Simulation summary

We ran GGA-PBE on AgInAu2Sn in P3m1 (at 4 GPa) and found that its lattice parameter a is 4.564 angstrom, its cell parameter along the c axis is 5.938 angstrom, its density is 11.40 g/cm3, its nearest-neighbor distance averaged over all atoms is 2.763 angstrom, its distance from gold to the closest atom in its first coordination shell is 2.733 angstrom and its d_max from Au to its first coordination shell is 3.365 angstrom.

We ran GGA-PBEsol on AlGaO3 in R-3, No. 148 and found that its lattice parameter a is 4.884 angstrom, its cell parameter along the c axis is 13.25 angstrom, its density is 5.267 g/cm3 and its nearest-neighbor distance averaged over all atoms is 1.883 angstrom.

When NbSSe in P-6m2, No. 187 (P-6m2 ordered phase, 30% dissimilar pairs) is calculated with PBE+D3(BJ), the lattice parameter a is 3.360 angstrom, the cell parameter along the c axis is 12.18 angstrom, the density is 5.689 g/cm3 and the nearest-neighbor distance averaged over all atoms is 2.528 angstrom.

When NaAs in P212121 (at 2 GPa) is calculated with GGA-PBEsol, the lattice parameter a is 5.796 angstrom, the density is 3.645 g/cm3, the nearest-neighbor distance averaged over all atoms is 2.653 angstrom, the distance from sodium to the closest atom in its first coordination shell is 2.854 angstrom, the d_max from Na to its first coordination shell is 3.191 angstrom and the (V − V0)/V0 is -6.572 %.